Computed values

Na6MnSe4 in P63mc was studied in r2SCAN+rVV10, where its centroid of the Na-projected phonon DOS equals 150 1/cm, its centroid of the Mn-projected phonon DOS equals 174 1/cm and its centroid of the Se-projected phonon DOS equals 115 1/cm.
monoclinic MgSn(PO4)2 in C2/m was studied in r2SCAN meta-GGA, where its centroid of the Mg-projected phonon DOS equals 288 1/cm, its centroid of the Sn-projected phonon DOS equals 206 1/cm, its centroid of the P-projected phonon DOS equals 650 1/cm and its centroid of the O-projected phonon DOS equals 532 1/cm.
Within r2SCAN+rVV10, monoclinic (NH4)2SrFe(CN)6·2H2O in C2/c is found to have a centroid of the Sr-projected phonon DOS of 128 1/cm, a centroid of the Fe-projected phonon DOS of 355 1/cm, a centroid of the C-projected phonon DOS of 740 1/cm, a centroid of the O-projected phonon DOS of 340 1/cm, a centroid of the N-projected phonon DOS of 542 1/cm and a centroid of the H-projected phonon DOS of 1691 1/cm.
Within r2SCAN+rVV10, Rb2PoSe4 in C2/m is found to have a centroid of the Rb-projected phonon DOS of 74 1/cm, a centroid of the Po-projected phonon DOS of 75 1/cm and a centroid of the Se-projected phonon DOS of 122 1/cm.
orthorhombic SrCaMgAsP in Cmc21 was studied in r2SCAN+rVV10, where its centroid of the Sr-projected phonon DOS equals 104 1/cm, its centroid of the Ca-projected phonon DOS equals 185 1/cm, its centroid of the Mg-projected phonon DOS equals 252 1/cm, its centroid of the As-projected phonon DOS equals 139 1/cm and its centroid of the P-projected phonon DOS equals 227 1/cm.
huntite-type GdCr3(BO3)4 was studied in r2SCAN+U, where its centroid of the Gd-projected phonon DOS equals 121 1/cm, its centroid of the Cr-projected phonon DOS equals 326 1/cm, its centroid of the B-projected phonon DOS equals 897 1/cm and its centroid of the O-projected phonon DOS equals 528 1/cm.
orthorhombic Mn2TiS4 in Imma was studied in r2SCAN meta-GGA, where its centroid of the Mn-projected phonon DOS equals 157 1/cm, its centroid of the Ti-projected phonon DOS equals 173 1/cm and its centroid of the S-projected phonon DOS equals 233 1/cm.
AuGeS in Pmn21 was studied in r2SCAN meta-GGA, where its centroid of the Au-projected phonon DOS equals 90 1/cm, its centroid of the Ge-projected phonon DOS equals 169 1/cm and its centroid of the S-projected phonon DOS equals 214 1/cm.
Within r2SCAN meta-GGA, TiMnNiAl in F-43m is found to have an average phonon wavenumber of 259 1/cm, a Debye temperature from the mean phonon frequency of 497 K, a largest phonon band gap of 32 1/cm, a zero-point vibrational energy of 48.2 meV/atom and a c_V(298 K) of 0.462 J g⁻¹ K⁻¹.
GdZnAsO in P4/nmm was studied in r2SCAN meta-GGA, where its centroid of the Gd-projected phonon DOS equals 124 1/cm, its centroid of the Zn-projected phonon DOS equals 135 1/cm, its centroid of the As-projected phonon DOS equals 152 1/cm and its centroid of the O-projected phonon DOS equals 407 1/cm.
Within r2SCAN meta-GGA, rhombohedral Ba4ZrO6 in R-3c is found to have a centroid of the Ba-projected phonon DOS of 100 1/cm, a centroid of the Zr-projected phonon DOS of 218 1/cm and a centroid of the O-projected phonon DOS of 316 1/cm.
Within r2SCAN meta-GGA, monoclinic ScAl7N8 in Cm is found to have a centroid of the Sc-projected phonon DOS of 329 1/cm, a centroid of the Al-projected phonon DOS of 423 1/cm and a centroid of the N-projected phonon DOS of 603 1/cm.